| compound | space group | case | method | remark | result |
|---|---|---|---|---|---|
| bulk YF3 | Pnma | etch reaction YF3(s) + 2 HCl(g) → YFCl2(g) + 2 HF(g) | r2SCAN+rVV10 | - | overall ΔE per removed atom 4.86 eV |
| gaseous methanol (MeOH) | - | O atom (bonded to H and C), single molecule in vacuum | r2SCAN on r2SCAN+rVV10 geometries | - | ground-state Bader charge of O -1.15 e; QTAIM charge of O in the presence of the core hole, including the hole's charge -0.68 e |
| Ru(0001)-p(2×2)-O (θ = 1/4, hcp sites) | - | F atom (bonded to Hf, and to Ru of the surface; one of 2 alike) of intact adsorbed HfF4, at a coverage of 0.99/nm² | RPBE ΔSCF on r2SCAN+rVV10 geometries | its lab check passed, but had no case like this | binding energy Eb of the fluorine 1s level with respect to the Fermi energy after calibration to one experimental line 683.97 eV |
| vapor-phase elimination of atomic H from Si2H6 to give Si2H5 | - | - | r2SCAN-D4//ωB97X-D3(BJ) | not checked against measurements | bond dissociation energy (BDE) at 0 K 3.58 eV |